Computed values

crystal	symmetry	case	functional	remark	result
B-Ta₂O₅	C2/c	point defect Ag(Ta), with the pure elements as reservoirs	HSE06	not converged with the cell's size; a hybrid suits this metal reservoir poorly; not checked against measurements	E_form at the VBM (q = +4) 9.32 eV
Cu(111) substrate with a pseudomorphic Co coating	-	-	rev-vdW-DF2	the same calculation in r2SCAN+rVV10 missed its lab check on wetting	formation energy per atom of monolayer 1 relative to the unstrained bulk metal (negative = wetting) 0.57 eV; energy per atom to add ML 2, referenced to strain-free bulk metal -0.14 eV; energy per atom to add ML 3, referenced to strain-free bulk metal 0.13 eV; areal energy cost of depositing the first monolayer from the bulk metal (negative if favorable) 1.61 J/m²; average energy per atom to desorb the whole first monolayer as free atoms 4.60 eV; first-monolayer subsurface energy relative to the surface overlayer, per atom (negative if burial is favoured) -0.20 eV
InGaZnO₄ (amorphous, quench rate = 270 K/ps)	-	O atom (bonded to 2 In and 2 Ga at 1.92 to 2.18 Å), defect-free, quenched sample 4	r²SCAN with semicore states	such values missed their lab check; a learned potential made the glass	¹⁷O quadrupole coupling constant (C_Q) 1.28 MHz
C	Fd-3m	interstitial Li, charge -1, no free-carrier scattering, 1e20 defects/cm³	HSE06 (partly with r²SCAN force constants) + T-matrix and Boltzmann transport	the same calculation in r2SCAN missed its lab check on dopants that give free carriers; from a small supercell, whose images affect the defect strongly	suppression of the phonon thermal conductivity at room temperature 62 %; defect contribution to the thermal resistivity at room temperature 0.63 m K/kW